Calculated properties

Within PBEsol, Pb4Ga2NbVO12 (I4/mmm, #139) is found to have a volume of 12 Å³ per atom. HfTiZr2O8 (P-1, #2) was studied in PBEsol (remark: doubtful), where its static dielectric constant equals 97.